Computed values

Crystal & Symmetry & Method & DOS near E$_F$ (about ±0.4 eV) [states/eV per atom] & DOS spin polarization near E$_F$ [%] & Largest local magnetic moment (spin contribution) [Bohr magnetons] \\
\hline
Cs2MoBr6 & Fm-3m & DFT (PBEsol) & 0.416 & 99.39 & 1.525 \\